According to r2SCAN meta-GGA, a Ga atom (bonded to 4 O; 2.85 Å from the defect) at an O vacancy holding two H (charge +2; as one H on metal and a hydroxyl; the missing O was bonded to 2 Ga and 1 Zn; nearest metals Ga at 1.8 Å, Zn at 1.9 Å, Ga at 2.4 Å, In at 2.8 Å and Zn at 3.6 Å) in amorphous InGaZnO4 (cooled at 270 K/ps) (remark: not checked against measurements; a learned potential made the glass; includes a lasting rearrangement of the glass; without the cell's charged background, about 0.2 eV higher per unit of positive charge; with the core hole its sign may differ) has an initial-state Ga 1s binding-energy shift (relative to its element's mean in the defect-free film) of -0.14 eV and an initial-state Ga 1s binding-energy shift (relative to the same atom without the defect) of 0.18 eV.
At the r2SCAN meta-GGA level, a Ga atom (with a share of the trapped electrons; neighbours O at 1.86, 1.87 and 1.94 Å; nearest metal In at 2.53 Å; 2.6 Å from the defect) at interstitial H (charge -1; as a hydroxyl; nearest metals Ga at 2.6 Å, In at 2.6 Å, In at 2.6 Å, In at 2.7 Å and In at 3.2 Å) in amorphous In-Ga oxide (In:Ga = 1:1) (remark: not checked against measurements; a learned potential made the glass; it may ionize in a larger cell; metals trap two of the electrons, and in HSE06 such forms are almost never as stable as charge +1; without the cell's charged background, about 0.2 eV higher per unit of positive charge; with the core hole its sign may differ) shows an initial-state Ga 1s binding-energy shift (relative to its element's mean in the defect-free film) of -0.03 eV and an initial-state Ga 1s binding-energy shift (relative to the same atom without the defect) of -0.14 eV.